DFT results

Q: What does r²SCAN molecular dynamics give for the recoil ejection of HfF from the surface of initially bare monoclinic HfO2(-111), then modified (O replaced by 2 F: 3.1 per nm²) (kick along the outward normal to the group HfF as a whole with ligands that it shared with its neighbours, which has 4 Hf-O, 2 Hf-F and 1 F-Hf bonds to the surface and whose Hf lies 1.78 Å below the highest atom, 1.31 nm² cell at 0 K, one trajectory after a recoil of 16.55 eV) (remark: may be off, as the trajectory didn't conserve energy well)?
A: The polar ejection angle θ of HfF2O at the moment of escape is 54 °, the in-plane translational energy of HfF2O on leaving the surface is 1.30 eV, the kinetic energy of HfF2O in its center-of-mass frame as it clears the surface is 0.83 eV, the slab kinetic energy at the moment of HfF2O escape is 2.34 eV and the maximum slab-atom displacement d_max as the HfF2O clears the surface is 0.93 Å.